{"formula": "anatase (TiO₂)", "case": "vanadium replacing Ti, charge 0, spin 1/2, about Cs symmetry, nucleus: Ti with 6 O at 1.90 to 1.99 Å, 3.01 Å from the atom with the most spin, mean of 2 alike", "xc": "DD-PBE0 on HSE06 geometries", "remark": "not checked against measurements", "⁴⁷Ti quadrupolar coupling constant [MHz]": 4.15}
{"formula": "tetragonal SrTiO3", "sg": "I4/mcm", "case": "Co on Ti's site, charge 0, spin 1/2, about C1 symmetry, nucleus: Ti with 6 O at 1.89 to 2.04 Å, 3.89 Å from the atom with the most spin", "xc": "PBEsol on HSE06 geometries", "remark": "not checked against measurements; some of the distortion may be the host's own", "⁴⁷Ti quadrupolar coupling constant [MHz]": 7.53}